First-principles data

At the BLYP level, a neutral Ge-on-Ca antisite in Ca2RuNiGe2 (P-4m2) (24-atom cell, from the pure elements) (remark: doubtful: it includes the strain energy of another functional's geometry) shows a ΔE_f of 1.59 eV.
At the r²SCAN+D3(BJ) level, CaAlAsO (P63mc) shows a m_h* (harmonic average over directions) of 0.346 m0.
According to r²SCAN+rVV10, neutral Sc on the Mo site in MgSc2MoO6 (R3, No. 146) (40-atom cell, chemical potentials of the pure elements) (remark: doubtful: it includes the strain energy of another functional's geometry) has a ΔE_f of -5.59 eV.
At the DFT (LDA) level, a neutral La vacancy defect in La2AgBi (P4/mmm, No. 123) (32-atom cell, chemical potentials of the pure elements) (remark: doubtful: it includes the strain energy of another functional's geometry) shows a ΔE_f of 1.93 eV.
At the DFT-HSE06 level, an As atom occupying a Bi lattice site (site 3 of 4) in MgBi4O8 (P1, No. 1) (sublattice concentration 1/8) shows a calculated gap between the highest occupied and lowest unoccupied levels of 2.085 eV.
At the DFT-r2SCAN level, a neutral K vacancy defect in K2LiAlH6 (Fm-3m, No. 225) (40-atom cell, chemical potentials of the pure elements) shows a ΔE_f of 3.58 eV.
At the DFT-r2SCAN level, a Zn atom occupying an Al lattice site in tetragonal Pt3Al (P4/mbm, No. 127) (25% Zn doping) shows a unit cell dimension a of 5.473 Å, a lattice parameter c of 7.883 Å, an average distance from the impurity site to the 10 nearest atoms of 2.689 Å and a relative change in mean atomic volume of 0.074 %.
According to DFT-r2SCAN, an Au atom occupying an Ag lattice site (site 2 of 3) in Ag5Cu3 (P4/mmm, No. 123) (sublattice concentration 1/20) has a substitution energy E_sub of -0.35 eV.
According to DFT (LDA), Cd4ZnSe5 (R3m, No. 160) (remark: doubtful: it includes the strain energy of another functional's geometry) has a ΔH_f of -0.53 eV/atom.
At the HISS level, neutral Ta on the Nb site (site 3 of 3) in TaNb3O10 (P1, No. 1) (simulation box of 28 atoms) shows a calculated width of the largest electronic gap close to E_F of 4.597 eV and a calculated gap between the highest occupied and lowest unoccupied levels of 4.597 eV.
At the DFT-r2SCAN level, Ga2SiS (I-42d) (remark: doubtful) shows a m_h* (harmonic average over directions) of 0.606 m0.
At the DFT (LDA) level, a Pb atom occupying an In lattice site in InFeF3 (Pm-3m, No. 221) (sublattice concentration 1/8) shows a density of states within about 0.4 eV of the Fermi energy of 0.724 states/eV per atom, a degree of spin polarisation around E_F of -99.42 %, a net spin magnetisation per cell of 31 μB and a highest spin moment of any atom of 3.547 μB.
According to AM05, Mg3Pb4Se7 (C2/m, No. 12) has a calculated width of the largest electronic gap close to E_F of 0.793 eV and a calculated gap between the highest occupied and lowest unoccupied levels of 0.793 eV.
According to DFT-PBEsol, a neutral Al vacancy defect (8-fold site) in Sc4MoAl3 (I4/mmm, No. 139) (simulation box of 32 atoms) has a density of states within about 0.4 eV of the Fermi energy of 0.705 states/eV per atom.
According to vdW-DF, B2 RhIn has a density of states within about 0.4 eV of the Fermi energy of 0.508 states/eV per atom.
At the optPBE-vdW level, LaVO3 (R-3c, No. 167) (remark: not the ground state) shows a density of states within about 0.4 eV of the Fermi energy of 0.487 states/eV per atom, a degree of spin polarisation around E_F of 88.14 % and a highest spin moment of any atom of 1.727 μB. Measurements on LaVO3 (phase not stated) find an ordered moment of 1.31 μB (for V, 4.2 K).
According to r²SCAN+rVV10, a two-dimensional crystal of CaGe2As2 (R-3m, No. 166) (1 ML) has a mean NN distance of 2.649 Å, a thickness between the outermost atoms of 6.482 Å and a unit cell dimension a of 3.851 Å.
According to BEEF-vdW, the (110) surface of Sc5CoAg4 (P4/mmm) (6.9 Å film) has a vacuum work function of 3.67 eV.
At the DFT-PBEsol level, neutral interstitial Sr in RaSrBr4 (R-3m, No. 166) (24-atom cell, chemical potentials of the pure elements) shows a ΔE_f of 1.56 eV.
At the MACE-MPA-0 (machine-learned potential) level, the (100) facet of CoPdP (P4/nmm, No. 129) (3.6 Å thick) shows a surface energy γ of 1.50 J m-2.
At the DD-r²SCANH level, a Zr atom occupying a Bi lattice site in AgP2BiS6 (P-1, No. 2) (sublattice concentration 1/4) shows a calculated gap between the highest occupied and lowest unoccupied levels of 1.180 eV, a net spin magnetisation per cell of 1 μB and a highest spin moment of any atom of 0.563 μB.
According to DFT-r2SCAN, Ba4GaO (Pmn21, No. 31) has a unit cell dimension a of 10.96 Å, a cell length b of 7.741 Å and a lattice parameter c of 5.748 Å.
According to rVV10, a P atom occupying a S lattice site (site 3 of 4) in HfZr2TaS8 (C2/m, No. 12) (sublattice concentration 1/16) has a density of states within about 0.4 eV of the Fermi energy of 0.347 states/eV per atom.
According to DFT-r2SCAN, a neutral Al-on-Rh antisite in Hf2RhAl3 (R-3m) (24-atom cell) has an average outward relaxation of the first-neighbor shell around the defect of 0.074 Å and a maximum host-atom displacement of 0.078 Å.
At the DFT-r2SCAN level, a S atom occupying an O lattice site in Cs4RuO4 (I4/m, No. 87) (sublattice concentration 1/16) (remark: not the ground state) shows a lattice parameter c of 5.954 Å, a mean nearest-neighbor distance d_NN of the dopant site of 2.501 Å and a relative change in mean atomic volume of 4.182 %.
According to DFT-r2SCAN, the (001) facet of Ta6Cr5Mn (Immm, No. 71) (13.0 Å thick) has a surface energy γ of 3.10 J m-2.
At the DFT-PBEsol level, the (100) facet of RhPd3 (I4/mmm, No. 139) (5.8 Å thick) (remark: doubtful: the average over energy may be far from the value at the Fermi level itself, and can even change the other way) shows a density of states within about 0.2 eV of the Fermi energy of 1.996 states/eV per atom.
According to DFT-r2SCAN, a neutral Bi-on-Mo antisite in MoBiO4 (Pnc2) (24-atom cell, from the pure elements) has a ΔE_f of 1.83 eV.
According to rev-vdW-DF2, a two-dimensional crystal of Ge2Bi2Se5 (P-3m1, No. 164) (1 ML) has a ΔH_f of -0.29 eV/atom.
At the v2-sregTM level, a W atom occupying a Pd lattice site in TaPd (P4/nmm, No. 129) (6.25% W doping) shows a density of states within about 0.4 eV of the Fermi energy of 0.596 states/eV per atom.
At the LDA+U level, Ba3VO6 (Cmc21, No. 36) shows a highest spin moment of any atom of 0.402 μB.
At the DFT-r2SCAN level, a Pt atom occupying an Au lattice site in HfAu2Al (Fm-3m, No. 225) (sublattice concentration 1/16) (remark: doubtful) shows a density of states within about 0.4 eV of the Fermi energy of 0.249 states/eV per atom.